First-principles data

RPBE//r2SCAN+rVV10 run on bare (100) face of TiN, inhibitor layer of phenol (bound by phenol → C6H5O* + ½ H2), 1.78 nm² supercell (remark: r2SCAN+rVV10 missed its lab check on layers' densities and losses; its electronic state is in doubt) finished: reaction energy per newly adsorbed molecule as the surface density rises from 0 to 0.6 molecules/nm² = -0.35 eV
optB88-vdW//r2SCAN+rVV10 run on bare Ru(10-10), inhibitor layer of aniline (bound by aniline → C6H6N* + ½ H2), 0.92 nm² cell (remark: r2SCAN+rVV10 missed its lab check on layers' densities and losses; its electronic state is in doubt; this form may be reached only by further steps) finished: reaction energy per newly adsorbed molecule as the surface density rises from 0 to 1.1 molecules/nm² = -2.72 eV
r2SCAN+rVV10 run on W(110), with half a layer of O in threefold hollows (2×1), inhibitor layer of aniline (bound by aniline → C6H6N* + ½ H2), 1.70 nm² cell (remark: this method missed its lab check on layers' densities and losses) finished: reaction energy per newly adsorbed molecule as the surface density rises from 0 to 0.6 molecules/nm² = -1.37 eV
optB88-vdW//r2SCAN+rVV10 run on amorphous HfO₂ with 6.7×10¹⁴ OH/cm², inhibitor layer of dichlorodimethylsilane (bound by SiMe2Cl2 + H* → SiC2H6Cl* + HCl), 1.19 nm² supercell (remark: r2SCAN+rVV10 missed its lab check on layers' densities and losses; one patch of a glass that a learned potential made) finished: reaction energy per newly adsorbed molecule as the surface density rises from 0 to 0.8 molecules/nm² = -0.69 eV